{"compound": "monoclinic MnHgRbBr5", "space_group": "C2/c", "method": "r2SCAN+U+rVV10 shifted to the HSE06 gap", "theoretical onset above band gap [eV]": 0.24, "onset of direct absorption at 10 per μm [eV]": 3.15, "direct absorption at 589 nm [per μm]": 0.00, "efficiency of an ideal solar cell 0.5 μm thick by direct absorption [%]": 7.8}
{"compound": "triclinic Co3Hg2O8", "space_group": "P-1", "method": "r2SCAN+U shifted to the HSE06 gap", "theoretical onset above band gap [eV]": 0.20, "onset of direct absorption at 10 per μm [eV]": 2.23, "direct absorption at 589 nm [per μm]": 0.00, "efficiency of an ideal solar cell 0.5 μm thick by direct absorption [%]": 17.7}
{"compound": "orthorhombic strontium digermanide", "method": "r2SCAN shifted to the HSE06 gap", "theoretical onset above band gap [eV]": 0.33, "onset of direct absorption at 10 per μm [eV]": 1.52, "direct absorption at 589 nm [per μm]": 34, "efficiency of an ideal solar cell 0.5 μm thick by direct absorption [%]": 20.5}
{"compound": "triclinic scandium(III) sulfide", "space_group": "P-1", "method": "r2SCAN shifted to the HSE06 gap", "theoretical onset above band gap [eV]": 0.66, "onset of direct absorption at 10 per μm [eV]": 3.11, "direct absorption at 589 nm [per μm]": 0.00, "efficiency of an ideal solar cell 0.5 μm thick by direct absorption [%]": 4.4}
{"compound": "Sr2CuO2ICl", "space_group": "I4mm", "method": "r2SCAN+rVV10 shifted to the HSE06 gap", "theoretical onset above band gap [eV]": 0.01, "onset of direct absorption at 10 per μm [eV]": 2.80, "direct absorption at 589 nm [per μm]": 0.00, "efficiency of an ideal solar cell 0.5 μm thick by direct absorption [%]": 9.0}
{"compound": "monoclinic HfMgLi2Se4", "space_group": "P2/m", "method": "r2SCAN shifted to the HSE06 gap", "theoretical onset above band gap [eV]": 0.08, "onset of direct absorption at 10 per μm [eV]": 3.08, "direct absorption at 589 nm [per μm]": 3.0, "efficiency of an ideal solar cell 0.5 μm thick by direct absorption [%]": 26.6}
{"compound": "orthorhombic Ag7S2BrCl2", "space_group": "Imm2", "method": "r2SCAN shifted to the HSE06 gap", "theoretical onset above band gap [eV]": 0.89, "onset of direct absorption at 10 per μm [eV]": 3.47, "direct absorption at 589 nm [per μm]": 0.00, "efficiency of an ideal solar cell 0.5 μm thick by direct absorption [%]": 7.8}
{"compound": "monoclinic PdAcCsO3", "space_group": "C2/m", "method": "r2SCAN shifted to the HSE06 gap", "theoretical onset above band gap [eV]": 1.17, "onset of direct absorption at 10 per μm [eV]": 3.35, "direct absorption at 589 nm [per μm]": 0.00, "efficiency of an ideal solar cell 0.5 μm thick by direct absorption [%]": 2.9}